Simulation summary

We ran transition-state theory on r2SCAN+rVV10 on the reaction [C4H9S]* + MoO2Cl2 → Cl* + [C4H9S]MoO2Cl at a full inhibitor layer of butanethiol (bound by BuSH + OH* → C4H9S* + H2O; 5.7 per nm²), less one molecule per cell, on OH-terminated wz-CoO(0001), 5.7 bridge-bonded OH per nm², a model for cobalt's native oxide (10 Pa gas pressure, 1.40 nm² cell) (remark: not checked against measurements; from a constrained structure, not a true saddle; its electronic state is in doubt; other bonds change too; the separated products may be too high; the top may be a constrained point on the way into the layer; with estimated vibrations) and found that its log10 of the net rate per site in s⁻¹, ignoring competing reactions (250 °C) is -6.0, its log10 of the net rate per site in s⁻¹, ignoring competing reactions (400 °C) is -4.8 and its log10 of the net rate per site in s⁻¹, ignoring competing reactions (550 °C) is -4.0.

We ran transition-state theory on optB88-vdW//r2SCAN+rVV10 on the reaction Mo(PhEt)(PhEt·H)* + H2 → MoH(PhEt)(PhEt·H)* + H* (with that H on an atom that held the fragment) on methylated amorphous SiO2 (a model of SiOCH), with 2.8 Si-CH3 and 1.4 OH per nm², carrying the product of O-H* + Mo(PhEt)2 → O-Mo(PhEt)(PhEt·H)* (10 Pa gas pressure, 1.45 nm² cell) (remark: not checked against measurements; a by-product's leaving isn't counted; a lower path may exist; a product has no bond to the surface, and might desorb; one patch of a glass that a learned potential made; other bonds change too; the precursor's own reaction is doubtful; the product can fall back, so it assumes a further step that takes 1 s; the slab may have a lower form; with estimated vibrations) and found that its log10 of the net rate per site in s⁻¹, ignoring competing reactions (150 °C) is -11.3, its log10 of the net rate per site in s⁻¹, ignoring competing reactions (250 °C) is -11.3, its log10 of the net rate per site in s⁻¹, ignoring competing reactions (350 °C) is -11.4 and its log10 of the net rate per site in s⁻¹, ignoring competing reactions (450 °C) is -11.4.

When the reaction [C2H6N]* + Ru(tmm)(CO)3 → [C2H6N]Ru(tmm)(CO)2* + CO (Ru(tmm)(CO)3 = tricarbonyl(trimethylenemethane)ruthenium) at a full inhibitor layer of bis(dimethylamino)dimethylsilane (bound by SiMe2(NMe2)2 → SiC4H12N* + C2H6N*; 1.3 per nm²) on bare TiSi₂ (C54) (001) (10 Pa gas pressure, 1.57 nm² cell) is calculated with transition-state theory on rev-vdW-DF2//r2SCAN+rVV10 (remark: not checked against measurements; a higher saddle may lie on the way; from a constrained structure, not a true saddle; the constraint may raise the top; the slab has a lower form; the true top may be higher; with estimated vibrations), the log10 of the net rate per site in s⁻¹, ignoring competing reactions (150 °C) is -34.2.

We ran transition-state theory on r2SCAN+rVV10 on the reaction Ru(cymene)(chd) → C16H21Ru* + H* (by C-H scission; Ru(cymene)(chd) = (1,3-cyclohexadiene)(p-cymene)ruthenium) on O-covered TiN(111) (1 ML O in the sites the next N layer would occupy), 1/3 of the O carrying H (10 Pa gas pressure, 0.93 nm² cell) (remark: this method missed its lab check on sticking probabilities; crowded by its periodic images; the product can fall back, so it assumes a further step that takes 1 s; with estimated vibrations) and found that its log10 of the net rate per site in s⁻¹, ignoring competing reactions (150 °C) is -25.7, its log10 of the net rate per site in s⁻¹, ignoring competing reactions (250 °C) is -23.1, its log10 of the net rate per site in s⁻¹, ignoring competing reactions (350 °C) is -21.8 and its log10 of the net rate per site in s⁻¹, ignoring competing reactions (450 °C) is -20.9.

When the reaction [C6H6N]* + HfCl4 → Cl* + [C6H6N]HfCl3 at a full inhibitor layer of aniline (bound by aniline + OH* → C6H6N* + H2O; 4.6 per nm²), less one molecule per cell, on (1̄11) facet of monoclinic HfO₂ bearing 2.3 terminal and 2.3 bridging hydroxyl (OH) groups per square nanometer (10 Pa gas pressure, 1.31 nm² cell) is calculated with transition-state theory on ωB97M-V//r2SCAN+rVV10 (remark: not checked against measurements; from a constrained structure, not a true saddle; the top may be a constrained point on the way into the layer; with estimated vibrations), the log10 of the net rate per site in s⁻¹, ignoring competing reactions (150 °C) is -1.0, the log10 of the net rate per site in s⁻¹, ignoring competing reactions (250 °C) is 0.2 and the log10 of the net rate per site in s⁻¹, ignoring competing reactions (350 °C) is 0.9.

We ran transition-state theory on r2SCAN+rVV10 on the reaction Ru(acac)3 → Ru(acac)2* + acac* (Ru(acac)3 = tris(acetylacetonato)ruthenium) at a full inhibitor layer of (dimethylamino)trimethylsilane (bound by SiMe3(NMe2) → SiC5H14N* + ½ H2; 1.9 per nm²) on bare Ru(0001) (1.57 nm² cell, gas at 10 Pa) (remark: not checked against measurements; from a constrained structure, not a true saddle; the final products' energy is unknown; the inhibitors move aside, over an unknown barrier; with estimated vibrations) and found that its log10 of the net rate per site in s⁻¹, ignoring competing reactions (150 °C) is -39.1, its log10 of the net rate per site in s⁻¹, ignoring competing reactions (250 °C) is -33.0 and its log10 of the net rate per site in s⁻¹, ignoring competing reactions (350 °C) is -28.8.

We ran transition-state theory on optB88-vdW//r2SCAN+rVV10 on the reaction Mo(cht)(CO)2* + H2 → MoH(CO)2(cht·H)* on β-Si3N4(0001) with 6.0 OH and 6.0 NH per nm², carrying the product of Mo(cht)(CO)3 → Mo(cht)(CO)2* + CO (1.50 nm² cell, gas at 10 Pa) (remark: not checked against measurements; an approximate top, which may be no true saddle; the precursor's own reaction is doubtful; the product can fall back, so it assumes a further step that takes 1 s; the slab has a lower form; with estimated vibrations) and found that its log10 of the net rate per site in s⁻¹, ignoring competing reactions (150 °C) is -23.2, its log10 of the net rate per site in s⁻¹, ignoring competing reactions (250 °C) is -20.9, its log10 of the net rate per site in s⁻¹, ignoring competing reactions (350 °C) is -19.4 and its log10 of the net rate per site in s⁻¹, ignoring competing reactions (450 °C) is -18.3.

We ran transition-state theory on rev-vdW-DF2//r2SCAN+rVV10 on the reaction MoCl5 → MoCl4* + Cl* at a full inhibitor layer of trimethoxy(propyl)silane (bound by Si(nPr)(OMe)3 + H* → SiC5H13O2* + CH4O; 2.0 per nm²), less one molecule per cell, on amorphous WO₃, OH coverage 4.1 nm⁻² (native WOx model) (10 Pa gas pressure, 1.46 nm² cell) (remark: not checked against measurements; a higher saddle may lie on the way; in the adsorbed product the ligand only bridges to the surface; no saddle was found; one patch of a glass that a learned potential made; the product can fall back, so it assumes a further step that takes 1 s; the products lie above the transition state; with estimated vibrations) and found that its log10 of the net rate per site in s⁻¹, ignoring competing reactions (250 °C) is -8.2, its log10 of the net rate per site in s⁻¹, ignoring competing reactions (400 °C) is -9.4 and its log10 of the net rate per site in s⁻¹, ignoring competing reactions (550 °C) is -10.1.

We ran transition-state theory on rev-vdW-DF2//r2SCAN+rVV10 on the reaction Ru(tmm)(CO)3 → Ru(tmm)(CO)2* + CO (Ru(tmm)(CO)3 = tricarbonyl(trimethylenemethane)ruthenium) at a full inhibitor layer of (dimethylamino)trimethylsilane (bound by SiMe3(NMe2) + H* → SiC3H9* + C2H7N; 2.7 per nm²) on amorphous MoO3 with 4.1 OH per nm² (a model of molybdenum's native oxide) (1.46 nm² cell, gas at 10 Pa) (remark: not checked against measurements; one patch of a glass that a learned potential made; with estimated vibrations) and found that its log10 of the net rate per site in s⁻¹, ignoring competing reactions (250 °C) is -16.1 and its log10 of the net rate per site in s⁻¹, ignoring competing reactions (350 °C) is -13.4.

We ran transition-state theory on rev-vdW-DF2//r2SCAN+rVV10 on the reaction MoF6 → MoF4* + F* + F* at a full inhibitor layer of trimethoxy(propyl)silane (bound by Si(nPr)(OMe)3 → SiC5H13O2* + CH2O* + ½ H2; 2.0 per nm²), less one molecule per cell, on pristine Mo(110) (10 Pa gas pressure, 1.54 nm² cell) (remark: not checked against measurements; an upper limit; its electronic state is in doubt; with estimated vibrations) and found that its log10 of the net rate per site in s⁻¹, ignoring competing reactions (250 °C) is 4.2, its log10 of the net rate per site in s⁻¹, ignoring competing reactions (400 °C) is 4.1 and its log10 of the net rate per site in s⁻¹, ignoring competing reactions (550 °C) is 4.1.

We ran transition-state theory on r2SCAN+rVV10 on the reaction Hf(NMe2)4 → Hf(NMe2)3* + NMe2* (Hf(NMe2)4 = tetrakis(dimethylamido)hafnium) at a full inhibitor layer of aniline (bound by aniline → C6H6N* + ½ H2; 3.5 per nm²), less one molecule per cell, on W(110)-(2×1)-O (0.5 ML, threefold hollow sites) (10 Pa gas pressure, 1.70 nm² cell) (remark: not checked against measurements; from a constrained structure, not a true saddle; the product can fall back, so it assumes a further step that takes 1 s; with estimated vibrations) and found that its log10 of the net rate per site in s⁻¹, ignoring competing reactions (150 °C) is -15.5, its log10 of the net rate per site in s⁻¹, ignoring competing reactions (250 °C) is -16.4 and its log10 of the net rate per site in s⁻¹, ignoring competing reactions (350 °C) is -17.0.

When the reaction Mo(CO)6 → Mo(CO)5* + CO on GaN(0001), with OH on three in four of the top Ga atoms and H2O on the rest (1.05 nm² cell, gas at 10 Pa) is calculated with transition-state theory on ωB97M-V//r2SCAN+rVV10 (remark: r2SCAN+rVV10 missed its lab check on sticking probabilities; the polar slab has an unscreened field; the slab has a lower form), the log10 of the net rate per site in s⁻¹, ignoring competing reactions (150 °C) is -11.5, the log10 of the net rate per site in s⁻¹, ignoring competing reactions (250 °C) is -9.3, the log10 of the net rate per site in s⁻¹, ignoring competing reactions (350 °C) is -7.8 and the log10 of the net rate per site in s⁻¹, ignoring competing reactions (450 °C) is -6.7.

We ran transition-state theory on rev-vdW-DF2//r2SCAN+rVV10 on the reaction RuCpEt(CO)2 → C9H9O2Ru* + H* (by C-H scission; RuCpEt(CO)2 = dicarbonyl(cyclopentadienyl)(ethyl)ruthenium) on amorphous RuO₂ film on Ru(0001) bearing 3.8 OH/nm² (model of the native oxide on Ru) (10 Pa gas pressure, 1.57 nm² cell) (remark: this method missed its lab check on sticking probabilities; its electronic state is in doubt; one patch of a glass that a learned potential made; the product can fall back, so it assumes a further step that takes 1 s) and found that its log10 of the net rate per site in s⁻¹, ignoring competing reactions (150 °C) is 0.8, its log10 of the net rate per site in s⁻¹, ignoring competing reactions (250 °C) is -2.2, its log10 of the net rate per site in s⁻¹, ignoring competing reactions (350 °C) is -4.2 and its log10 of the net rate per site in s⁻¹, ignoring competing reactions (450 °C) is -5.6.

When the reaction Al(iBu)3 → C12H26Al* + H* (by C-H scission; Al(iBu)3 = triisobutylaluminium) at a full inhibitor layer of aniline (bound by aniline → C6H6N* + ½ H2; 5.4 per nm²), less one molecule per cell, on pristine Cu(111) (10 Pa gas pressure, 1.48 nm² cell) is calculated with transition-state theory on rev-vdW-DF2//r2SCAN+rVV10 (remark: not checked against measurements; assumes that the H is carried off; with estimated vibrations), the log10 of the net rate per site in s⁻¹, ignoring competing reactions (150 °C) is -15.0, the log10 of the net rate per site in s⁻¹, ignoring competing reactions (250 °C) is -12.6 and the log10 of the net rate per site in s⁻¹, ignoring competing reactions (350 °C) is -10.9.

When the reaction [C6H6N]* + ZnEt2 → Et* + [C6H6N]ZnEt (ZnEt2 = diethylzinc) at a full inhibitor layer of aniline (bound by aniline + OH* → C6H6N* + H2O; 4.5 per nm²) on amorphous Al₂O₃ film surface with an areal OH density of 7.2/nm² (10 Pa gas pressure, 1.11 nm² cell) is calculated with transition-state theory on r2SCAN+rVV10 (remark: not checked against measurements; a higher saddle may lie on the way; one patch of a glass that a learned potential made; the slab has a lower form; with estimated vibrations), the log10 of the net rate per site in s⁻¹, ignoring competing reactions (150 °C) is -25.7, the log10 of the net rate per site in s⁻¹, ignoring competing reactions (250 °C) is -21.1 and the log10 of the net rate per site in s⁻¹, ignoring competing reactions (350 °C) is -17.9.

We ran transition-state theory on HSE06-D3(BJ)//r2SCAN+rVV10 on the reaction Si-H* + MoCl5 → Si-Cl* + MoHCl4 on H/Si₀.₅Ge₀.₅(100)-(2×1) (two H per dimer, one on each atom) (10 Pa gas pressure, 1.22 nm² cell) (remark: r2SCAN+rVV10 missed its lab check on sticking probabilities; one random arrangement of the alloy; the saddle may be that of another motion; with estimated vibrations) and found that its log10 of the net rate per site in s⁻¹, ignoring competing reactions (150 °C) is 3.8, its log10 of the net rate per site in s⁻¹, ignoring competing reactions (250 °C) is 3.2, its log10 of the net rate per site in s⁻¹, ignoring competing reactions (350 °C) is 2.6 and its log10 of the net rate per site in s⁻¹, ignoring competing reactions (450 °C) is 2.2.

When the reaction O-[C3H9Si]* + Ru(EtCp)2 → O-Ru(EtCp)* + [C3H9Si]EtCp (Ru(EtCp)2 = bis(ethylcyclopentadienyl)ruthenium) at a full inhibitor layer of (dimethylamino)trimethylsilane (bound by SiMe3(NMe2) + H* → SiC3H9* + C2H7N; 2.3 per nm²) on hydroxylated rutile SnO₂(110) with terminal and bridging OH at 4.7 and 4.7 per nm² respectively (10 Pa gas pressure, 1.29 nm² cell) is calculated with transition-state theory on HSE06-D3(BJ)//r2SCAN+rVV10 (remark: not checked against measurements; from a constrained structure, not a true saddle; sensitive to the slab's thickness; the final products' energy is unknown; with estimated vibrations), the log10 of the net rate per site in s⁻¹, ignoring competing reactions (150 °C) is -68.3, the log10 of the net rate per site in s⁻¹, ignoring competing reactions (250 °C) is -55.2 and the log10 of the net rate per site in s⁻¹, ignoring competing reactions (350 °C) is -46.4.

We ran transition-state theory on HSE06-D3(BJ)//r2SCAN+rVV10 on the reaction Si-H* + Hf(MeCp)2Me(OMe) → Si-Hf(MeCp)2(OMe)* + CH4 (Hf(MeCp)2Me(OMe) = methoxo(methyl)bis(methylcyclopentadienyl)hafnium) on H-terminated 4H-SiC(0001) (one H per surface Si atom) (10 Pa gas pressure, 0.98 nm² cell) (remark: r2SCAN+rVV10 missed its lab check on sticking probabilities; a lower path may exist; on the hexagonally stacked one of this polytype's two terraces) and found that its log10 of the net rate per site in s⁻¹, ignoring competing reactions (150 °C) is -22.5, its log10 of the net rate per site in s⁻¹, ignoring competing reactions (250 °C) is -18.7, its log10 of the net rate per site in s⁻¹, ignoring competing reactions (350 °C) is -16.1 and its log10 of the net rate per site in s⁻¹, ignoring competing reactions (450 °C) is -14.2.

When the reaction Mo(NMe2)3* + H2 → MoH(NMe2)2* + HNMe2 on O-Mo(NMe2)3* on amorphous TiO₂ (4.1 OH nm⁻²) formed from Mo(NMe2)4 and O-H* by HNMe2 elimination (10 Pa gas pressure, 1.46 nm² cell) is calculated with transition-state theory on rev-vdW-DF2//r2SCAN+rVV10 (remark: not checked against measurements; a lower path may exist; its electronic state is in doubt; one patch of a glass that a learned potential made; the precursor's own reaction is doubtful; the product can fall back, so it assumes a further step that takes 1 s), the log10 of the net rate per site in s⁻¹, ignoring competing reactions (150 °C) is -12.3, the log10 of the net rate per site in s⁻¹, ignoring competing reactions (250 °C) is -8.7, the log10 of the net rate per site in s⁻¹, ignoring competing reactions (350 °C) is -6.3 and the log10 of the net rate per site in s⁻¹, ignoring competing reactions (450 °C) is -4.5.

When the reaction MoOF3* + H2 → MoHOF2* + HF on Cu2O(100) with 5.6 bridging OH per nm² (a model of copper's native oxide), carrying the product of O-H* + MoOF4 → O-MoOF3* + HF (1.43 nm² cell, gas at 10 Pa) is calculated with transition-state theory on optB88-vdW//r2SCAN+rVV10 (remark: not checked against measurements; the precursor's own reaction is doubtful), the log10 of the net rate per site in s⁻¹, ignoring competing reactions (150 °C) is -11.9, the log10 of the net rate per site in s⁻¹, ignoring competing reactions (250 °C) is -8.7, the log10 of the net rate per site in s⁻¹, ignoring competing reactions (350 °C) is -6.7 and the log10 of the net rate per site in s⁻¹, ignoring competing reactions (450 °C) is -5.3.

We ran transition-state theory on rev-vdW-DF2//r2SCAN+rVV10 on the reaction Ru(acac)2(CO)2 → Ru(acac)(CO)2* + acac* (Ru(acac)2(CO)2 = bis(acetylacetonato)dicarbonylruthenium) on bare Co(0001) (1.47 nm² cell, gas at 10 Pa) (remark: this method missed its lab check on sticking probabilities; a higher saddle may lie on the way; crowded by its periodic images; the adsorbed molecule has a nearly broken bond) and found that its log10 of the net rate per site in s⁻¹, ignoring competing reactions (150 °C) is 3.8, its log10 of the net rate per site in s⁻¹, ignoring competing reactions (250 °C) is 4.1, its log10 of the net rate per site in s⁻¹, ignoring competing reactions (350 °C) is 3.6 and its log10 of the net rate per site in s⁻¹, ignoring competing reactions (450 °C) is 1.0.

When the reaction MoOF3* + H2 → MoHOF2* + HF on AlN(0001) with 0.75 ML NH₂ and 0.25 ML NH₃ on the surface Al atoms, after the reaction N-H* + MoOF₄ → N-MoOF₃* + HF (10 Pa gas pressure, 1.00 nm² cell) is calculated with transition-state theory on r2SCAN+rVV10 (remark: not checked against measurements; the polar slab has an unscreened field; the precursor's own reaction is doubtful; the reference surface relaxed to a lower form), the log10 of the net rate per site in s⁻¹, ignoring competing reactions (150 °C) is -14.2, the log10 of the net rate per site in s⁻¹, ignoring competing reactions (250 °C) is -10.7, the log10 of the net rate per site in s⁻¹, ignoring competing reactions (350 °C) is -8.6 and the log10 of the net rate per site in s⁻¹, ignoring competing reactions (450 °C) is -7.0.

We ran transition-state theory on HSE06-D3(BJ)//r2SCAN+rVV10 on the reaction Zr(NMe2)4 → Zr(NMe2)3* + NMe2* (Zr(NMe2)4 = tetrakis(dimethylamido)zirconium) at a full inhibitor layer of acetylacetone (enol) (bound by Hacac + OH* → C5H7O2* + H2O; 3.0 per nm²) on hydroxylated monoclinic ZrO2(-111), with 4.5 bridging OH per nm² (1.33 nm² cell, gas at 10 Pa) (remark: not checked against measurements; from a constrained structure, not a true saddle; the final products' energy is unknown; with estimated vibrations) and found that its log10 of the net rate per site in s⁻¹, ignoring competing reactions (150 °C) is -47.0, its log10 of the net rate per site in s⁻¹, ignoring competing reactions (250 °C) is -39.6 and its log10 of the net rate per site in s⁻¹, ignoring competing reactions (350 °C) is -34.5.